{"compound": "monoclinic HfZrTaNbSe₈", "space_group": "#6", "system": "2 + 2 superlattice", "method": "r²SCAN+D3(BJ)", "atomic volume [A^3/atom]": 23.4}